{"formula": "ordered W0.625Mo0.375", "sg": "R32, rhombohedral", "xc": "PET-OMat-S (machine-learned potential)", "elastic tensor component C44 [GPa]": 150.4, "Poisson's ratio (Hill)": 0.306, "longitudinal sound speed in the polycrystalline material [km/s]": 5.196, "polycrystalline shear wave velocity [km/s]": 2.745, "Debye characteristic temperature from elastic data [K]": 360.6}
{"formula": "Pt5CoFe4", "sg": "P4/mmm, tetragonal", "xc": "PET-OMat-S (machine-learned potential)", "elastic tensor component C44 [GPa]": 181.3, "Poisson's ratio (Hill)": 0.207, "longitudinal sound speed in the polycrystalline material [km/s]": 4.866, "polycrystalline shear wave velocity [km/s]": 2.958, "Debye characteristic temperature from elastic data [K]": 413.6}
{"formula": "LiAlS2", "sg": "R3m", "xc": "PET-OMat-S (machine-learned potential)", "elastic tensor component C44 [GPa]": 13.20, "Poisson's ratio (Hill)": 0.282, "longitudinal sound speed in the polycrystalline material [km/s]": 5.635, "polycrystalline shear wave velocity [km/s]": 3.104, "Debye characteristic temperature from elastic data [K]": 378.7}
{"formula": "Heusler YCu2In", "sg": "Fm-3m", "xc": "r²SCAN", "elastic tensor component C44 [GPa]": 47.08, "Poisson's ratio (Hill)": 0.307, "longitudinal sound speed in the polycrystalline material [km/s]": 4.421, "polycrystalline shear wave velocity [km/s]": 2.333, "Debye characteristic temperature from elastic data [K]": 296.7}
{"formula": "HgCdTe2", "sg": "P-4m2", "xc": "GGA-PBE", "elastic tensor component C44 [GPa]": 18.41}
{"formula": "cubic niobium carbide", "xc": "GGA-PBE", "elastic tensor component C44 [GPa]": 167.6, "Poisson's ratio (Hill)": 0.225, "longitudinal sound speed in the polycrystalline material [km/s]": 8.603, "polycrystalline shear wave velocity [km/s]": 5.123, "Debye characteristic temperature from elastic data [K]": 753.5, "observed": "C44 150 GPa (rock salt, single crystal), Poisson's ratio 0.22 (cubic, 293 K), Debye temperature 742 K (from elastic constants, per gram-atom basis, average or preferred value)"}
{"formula": "AuAg3Cl4", "sg": "I4/mmm, tetragonal", "xc": "PET-OMat-S (machine-learned potential)", "elastic tensor component C44 [GPa]": 5.67, "Poisson's ratio (Hill)": 0.435, "longitudinal sound speed in the polycrystalline material [km/s]": 2.641, "polycrystalline shear wave velocity [km/s]": 0.896, "Debye characteristic temperature from elastic data [K]": 107.9}
{"formula": "HgCdSSe", "sg": "P3m1, trigonal", "xc": "GGA-PBE", "elastic tensor component C44 [GPa]": 12.58, "Poisson's ratio (Hill)": 0.359, "longitudinal sound speed in the polycrystalline material [km/s]": 3.286, "polycrystalline shear wave velocity [km/s]": 1.543, "Debye characteristic temperature from elastic data [K]": 169.6}
{"formula": "HfSi3C4", "sg": "P-4m2, tetragonal", "xc": "GFN1-xTB (tight binding)", "remark": "doubtful: the cell is unstable against strain in DFT", "elastic tensor component C44 [GPa]": 27.25, "Poisson's ratio (Hill)": 0.354, "longitudinal sound speed in the polycrystalline material [km/s]": 6.792, "polycrystalline shear wave velocity [km/s]": 3.226, "Debye characteristic temperature from elastic data [K]": 465.6}
{"formula": "Cu2InAlO5", "sg": "P63/mmc", "xc": "MACE-MPA-0 (machine-learned potential)", "elastic tensor component C44 [GPa]": 26.90, "Poisson's ratio (Hill)": 0.409, "longitudinal sound speed in the polycrystalline material [km/s]": 5.788, "polycrystalline shear wave velocity [km/s]": 2.275, "Debye characteristic temperature from elastic data [K]": 338.9}
{"formula": "HfZrSiN", "sg": "R3m, rhombohedral", "xc": "PET-MAD-S 1.6 (machine-learned potential)", "elastic tensor component C44 [GPa]": 88.30, "Poisson's ratio (Hill)": 0.277, "longitudinal sound speed in the polycrystalline material [km/s]": 5.731, "polycrystalline shear wave velocity [km/s]": 3.185, "Debye characteristic temperature from elastic data [K]": 425.4}
{"formula": "Hf4S7Te", "sg": "R3m", "xc": "MACE-MPA-0 (machine-learned potential)", "elastic tensor component C44 [GPa]": 23.75}
{"formula": "zinc-blende cadmium telluride", "sg": "F-43m, cubic", "xc": "r²SCAN", "elastic tensor component C44 [GPa]": 19.87, "observed": "C44 19.6 GPa (zincblende, 77 K)"}
{"formula": "HgZnS2", "sg": "P3m1", "xc": "Stillinger-Weber (force field)", "elastic tensor component C44 [GPa]": 22.94}
{"formula": "VRuSi", "sg": "F-43m", "xc": "GGA-PBEsol", "elastic tensor component C44 [GPa]": 45.84, "Poisson's ratio (Hill)": 0.409, "longitudinal sound speed in the polycrystalline material [km/s]": 6.141, "polycrystalline shear wave velocity [km/s]": 2.409, "Debye characteristic temperature from elastic data [K]": 328.4}
{"formula": "Nb2SnCGe2", "sg": "I-4m2, tetragonal", "xc": "PET-OMAD-S (machine-learned potential)", "elastic tensor component C44 [GPa]": 29.79, "Poisson's ratio (Hill)": 0.372, "longitudinal sound speed in the polycrystalline material [km/s]": 3.917, "polycrystalline shear wave velocity [km/s]": 1.767, "Debye characteristic temperature from elastic data [K]": 218.8}